1. rutile IrO2(110)/tetragonal GeO2(100): r²SCAN+rVV10 with HSE06 band edges (remark: this method failed a lab check: a barrier's change between two metals on one substrate) n-SBH 1.06 eV, p-SBH 2.69 eV
2. Mo(110) on YTaO4(010) (M′-fergusonite structure): r²SCAN+rVV10 interfacial distance 1.93 Å
3. I4/mmm In(110) on Pbcm PbO(100), fit 2: r²SCAN+rVV10 closest atomic contact across the interface 3.57 Å, interface dipole Δ 0.359 eV
4. orthorhombic PbCl2(001) on an orthorhombic Rb2PtS2(001) substrate: r²SCAN+rVV10 interfacial work of separation 0.608 J m⁻², closest atomic contact across the interface 2.73 Å, interface dipole Δ 2.48 eV
5. tetragonal CuGaS2(110) on a monoclinic Ga2Se3(010) substrate: r²SCAN+rVV10 interfacial work of separation 1.19 J m⁻², closest atomic contact across the interface 2.29 Å, interface dipole Δ 0.610 eV
6. fcc Al(111) on an antifluorite K2Te(111) substrate, coincidence cell 2: r²SCAN+rVV10 (remark: this method failed a lab check: work of separation) interfacial work of separation 0.307 J m⁻²
7. hexagonal AlN(10-10) on top of c-BN(111)B, coincidence cell 3: r²SCAN+rVV10 with HSE06 band edges valence band offset Ev(AlN) − Ev(BN) -1.65 eV, conduction band offset Ec(AlN) − Ec(BN) -1.79 eV
8. rhombohedral AlF3(10-14) on a SiO2(100) (P41212) substrate, coincidence cell 2: r²SCAN+rVV10 closest atomic contact across the interface 1.65 Å